Calculated properties

According to r²SCAN, NiSnAs (Pmn2_1, no. 31) has an E_f of -0.20 eV per atom.
As measured, SbF3 (orthorhombic, Ama2) has a formation enthalpy of -2.372 eV/atom (298 K). At the r2SCAN+rVV10 level, antimony trifluoride (Pnma, no. 62) shows an E_f of -2.50 eV per atom.
At the r2SCAN+rVV10 level, C15H18N2O4S (P-1, no. 2) shows an E_f of -0.23 eV per atom.
According to r²SCAN, Sc2FeZnC (P4/mmm) has an E_f of -0.43 eV per atom.
According to r²SCAN, EuIr2Si2 (I4/mmm, no. 139) has an E_f of -1.05 eV per atom.
At the r²SCAN level, TlSr2Al2F11 (I4/mmm, no. 139) shows an E_f of -3.78 eV per atom.
At the r²SCAN level, Na2CdUS4 (P2/m, no. 10) shows an E_f of -1.46 eV per atom.
According to r2SCAN+rVV10, Ag5Te3 (I4/mcm, no. 140) has an E_f of -0.01 eV per atom.
According to r²SCAN, ScIrPt2 (P4/mmm, no. 123) has an E_f of -0.93 eV per atom.
According to r²SCAN, LaAu3Ge2 (C2/m, no. 12) has an E_f of -0.53 eV per atom.
According to r2SCAN+rVV10, C17H10N2O4 (P-1, no. 2) has an E_f of -0.21 eV per atom.
According to r²SCAN, RbHg2ScF8 (P-1, no. 2) has an E_f of -2.68 eV per atom.
At the r²SCAN level, Pd8PtIn2 (C2/m, no. 12) shows an E_f of -0.33 eV per atom.
According to r2SCAN+rVV10, Tl4La3NpS8 (R-3m, no. 166) has an E_f of -1.67 eV per atom.
At the r2SCAN+rVV10 level, Ba2AgZrSe5 (Cmc2_1, no. 36) shows an E_f of -1.58 eV per atom.
At the r²SCAN level, Sc5Au4Zn (P4/mmm) shows an E_f of -0.77 eV per atom.
According to r²SCAN, Sc10Ge4N3 (I4/mmm) has an E_f of -1.26 eV per atom.
According to r²SCAN, NiPt6Ga (P4/mmm, no. 123) has an E_f of -0.25 eV per atom.
According to r2SCAN+rVV10, CaIn2Sb2 (R-3m) has an E_f of -0.57 eV per atom.
At the r2SCAN+U level, Sr6CoRu2O12 (C2/m) shows an E_f of -2.46 eV per atom.
According to r²SCAN, VMnGa5 (Cmmm) has an E_f of -0.21 eV per atom.
At the r2SCAN+rVV10 level, tellurium dibromide (P1, no. 1) shows an E_f of -0.31 eV per atom.
According to r2SCAN+U, LiSrCrF6 (P312, no. 149) has an E_f of -3.51 eV per atom.
According to r2SCAN+rVV10, Sr2PtP (P21/m) has an E_f of -1.03 eV per atom.
According to r2SCAN+rVV10, Pu2BrCl8 (P-1) has an E_f of -1.80 eV per atom.
According to r2SCAN+rVV10, EuHAt (P4/nmm, no. 129) has an E_f of -1.21 eV per atom.
According to r²SCAN, MnPt4Zn5 (Pmma, no. 51) has an E_f of -0.50 eV per atom.
At the r²SCAN level, Cr5Mn (Cmmm, no. 65) shows an E_f of 0.03 eV per atom.
According to r²SCAN, K4MgU3O12 (Im-3m, no. 229) has an E_f of -2.97 eV per atom.
At the r²SCAN level, BaAgScS3 (Cmcm, no. 63) shows an E_f of -1.76 eV per atom.
According to r²SCAN, TiRh5Zn2 (I4/mmm, no. 139) has an E_f of -0.53 eV per atom.
According to r2SCAN+rVV10, Rh2ZrTe3 (P2_1/m, no. 11) has an E_f of -0.61 eV per atom.